[r2SCAN] cobalt aluminum germanide Co2AlGe2 [P-3m1], neutral N_i defect, relative to the pure elements, supercell of 30 atoms (remark: doubtful: it includes the strain energy of another functional's geometry): defect formation energy = 1.6 eV
[r²SCAN+rVV10] CaCo3V4O12 [Im-3], neutral V vacancy, 40-atom cell, from the pure elements: defect formation energy = 5.7 eV
[r2SCAN] MgCd2HgTe4 [I-42m], neutral Hg-on-Mg antisite, 40-atom cell, from the pure elements: defect formation energy = 1.7 eV
[PET-OMat-S (machine-learned potential)] iron gallium germanide Fe14GaGe [Cmmm], neutral v_Fe defect (site 1 of 6), relative to the pure elements, supercell of 32 atoms: defect formation energy = 2.1 eV
[MACE-MPA-0 (machine-learned potential)] yttrium manganese platinum silicide Y2MnPt3Si4 [P-4m2], neutral v_Pt defect (4-fold site), relative to the pure elements, supercell of 30 atoms: defect formation energy = 3.2 eV
[PBEsol] HfZr4Ag intermetallic [P4/mmm], neutral C_i defect, relative to the pure elements, supercell of 24 atoms: defect formation energy = -1.6 eV
[MACE-MPA-0 (machine-learned potential)] hafnium tungsten carbide HfWC [P31m], neutral W_i defect, relative to the pure elements, supercell of 27 atoms: defect formation energy = 5.5 eV
[HSE06] CaLa2In9 intermetallic [P4/mmm], neutral v_La defect, relative to the pure elements, supercell of 24 atoms (remark: doubtful: it includes the strain energy of another functional's geometry): defect formation energy = 3.1 eV